With PBEsol on rescaled r2SCAN geometries, we obtain for Cl in an interstitial position (Cl$_\text{i}$) in MoP (molybdenum phosphide) (space group P$\bar{6}$m2, #187) (in 1 bar HCl + 1 bar H$_{2}$, provided no compound precipitates) (remark: not checked against measurements) a common logarithm of the equilibrium Cl-to-host atom ratio in solid solution at 100 °C of -103.1, a common logarithm of the equilibrium Cl-to-host atom ratio in solid solution at 400 °C of -59.7 and a common logarithm of the equilibrium Cl-to-host atom ratio in solid solution at 800 °C of -39.6. Calculations on Cl in an interstitial position (Cl$_\text{i}$) in MoSi$_{2}$ (molybdenum disilicide) (space group I4/mmm, #139) (in 1 bar HCl + 1 bar H$_{2}$, provided no compound precipitates) with r2SCAN+rVV10 on rescaled r2SCAN geometries (remark: not checked against measurements) yield a common logarithm of the equilibrium Cl-to-host atom ratio in solid solution at 100 °C of -128.1, a common logarithm of the equilibrium Cl-to-host atom ratio in solid solution at 400 °C of -73.1 and a common logarithm of the equilibrium Cl-to-host atom ratio in solid solution at 800 °C of -47.4.